When LaNd3O6 (R-3) is calculated with r2SCAN meta-GGA, the formation energy per atom is -3.6 eV/atom. We ran r2SCAN meta-GGA on RbRuOsO6 (Imma) and found that its formation energy per atom is -1.3 eV/atom. When Ca2Pd4Sn3 (Cmce) is calculated with r2SCAN meta-GGA, the formation energy per atom is -0.7 eV/atom. We ran r2SCAN meta-GGA on HfTiMnRh (F-43m) and found that its formation energy per atom is -0.5 eV/atom. We ran r²SCAN+rVV10 on C15H21NO3 (P2_1) and found that its formation energy per atom is -0.2 eV/atom. When C4H10O2SSn (Pnma) is calculated with r²SCAN+rVV10, the formation energy per atom is -0.4 eV/atom. We ran r²SCAN+U+rVV10 on KNiInCl6 (P312) and found that its formation energy per atom is -1.5 eV/atom. We ran r²SCAN+rVV10 on La5Si2Te2 (Cmce) and found that its formation energy per atom is -1.2 eV/atom. When Y4AgGa12 (Im-3m) is calculated with r2SCAN meta-GGA, the formation energy per atom is -0.5 eV/atom. When CaScAu2 (P4/mmm) is calculated with r2SCAN meta-GGA, the formation energy per atom is -0.8 eV/atom. We ran r²SCAN+U on NaBa3Pu2O9 (P1) and found that its formation energy per atom is -2.9 eV/atom. We ran r2SCAN meta-GGA on Ni9AlAs2 (P4/mmm) and found that its formation energy per atom is -0.2 eV/atom. We ran r²SCAN+rVV10 on vanadocene (C10H10V) and found that its formation energy per atom is 0.0 eV/atom. We ran r2SCAN meta-GGA on V2CrNi (P4/mmm) and found that its formation energy per atom is -0.1 eV/atom. We ran r²SCAN+U+rVV10 on Cs2LiTiCl6 (Immm) and found that its formation energy per atom is -2.2 eV/atom. When Cu4Au5 (I4/mmm) is calculated with r2SCAN meta-GGA, the formation energy per atom is 0.0 eV/atom. We ran r²SCAN+rVV10 on La3YSb2 (Ibam) and found that its formation energy per atom is -1.0 eV/atom. We ran r2SCAN meta-GGA on ScNiRuIn (F-43m) and found that its formation energy per atom is -0.4 eV/atom. We ran r2SCAN meta-GGA on SrMg2Pd3 (P6/mmm) and found that its formation energy per atom is -0.6 eV/atom. When KSmSe4 (P4/nbm) is calculated with r²SCAN+rVV10, the formation energy per atom is -1.4 eV/atom. When CaPb5Te6 (C2/m) is calculated with r²SCAN+rVV10, the formation energy per atom is -0.7 eV/atom. When LaIr2Al3 (Cmcm) is calculated with r2SCAN meta-GGA, the formation energy per atom is -0.9 eV/atom. When Hf8Pd3Zn (P4/mmm) is calculated with r2SCAN meta-GGA, the formation energy per atom is -0.4 eV/atom. When Li3CeY2S6 (C2/m) is calculated with r2SCAN meta-GGA, the formation energy per atom is -2.1 eV/atom. We ran r²SCAN+rVV10 on K2Mg2BiSb (P4mm) and found that its formation energy per atom is -0.7 eV/atom. We ran r2SCAN meta-GGA on Ba2Fe5Ge4 (P-1) and found that its formation energy per atom is -0.2 eV/atom. We ran r2SCAN meta-GGA on NbV2Mo6 (P-1) and found that its formation energy per atom is -0.1 eV/atom. When BiAlTeCl4 (I-4) is calculated with r²SCAN+rVV10, the formation energy per atom is -1.4 eV/atom. We ran r2SCAN meta-GGA on Ca8RhSn2 (C2/m) and found that its formation energy per atom is -0.5 eV/atom. We ran r2SCAN meta-GGA on TiTcPtGa (F-43m) and found that its formation energy per atom is -0.8 eV/atom. We ran r2SCAN meta-GGA on LaBiScO2 (Cmcm) and found that its formation energy per atom is -2.8 eV/atom. When CrRh6Al5 (Immm) is calculated with r2SCAN meta-GGA, the formation energy per atom is -1.0 eV/atom.